DFT results

When a neutral Zn-on-Si antisite in Ni3ZnSi2 (space group P6/mmm) (36-atom cell) is calculated with r2SCAN, the DOS near EF (about ±0.4 eV) is 0.408 states/eV per atom.
We ran LDA on Hf at the Ti position in L21 TiCu2Al (1 in 8) and found that its DOS near EF (about ±0.4 eV) is 0.439 states/eV per atom.
We ran HSE06 on Co2Al3Si (space group Fd-3m) and found that its DOS near EF (about ±0.4 eV) is 0.246 states/eV per atom, its modulus of rigidity (Hill average) is 108.9 GPa, its Hill-averaged Young's modulus is 268.8 GPa, its elastic stiffness c11 is 319.9 GPa, its elastic stiffness c12 is 93.18 GPa and its elastic stiffness c44 is 106.0 GPa.
We ran r2SCAN on C at the N position (site 1 of 8) in W5Cr3N8 (space group P3m1) (4.17% C) and found that its DOS near EF (about ±0.4 eV) is 0.359 states/eV per atom, its electron spin polarization in an energy window around EF is 14.75 %, its M_tot per cell is 17.77 μ_B and its maximum local spin moment is 1.966 μ_B.
We ran HSE12 on rhombohedral LaNiO3 and found that its DOS near EF (about ±0.4 eV) is 0.085 states/eV per atom, its electron spin polarization in an energy window around EF is 100 % and its maximum local spin moment is 1.285 μ_B.
When Au at the Ni position (12-fold site) in LaNi6Cu6 (space group C2/m) (1 in 12) is calculated with AM05, the DOS near EF (about ±0.4 eV) is 0.797 states/eV per atom.
We ran mBEEF on SnSi6C2Ge5 (space group R3m) and found that its DOS near EF (about ±0.4 eV) is 0.043 states/eV per atom.
We ran r2SCAN on Li at the Ti position in ZrTiTe4 (space group P2/m) (1 in 4) and found that its DOS near EF (about ±0.4 eV) is 0.385 states/eV per atom.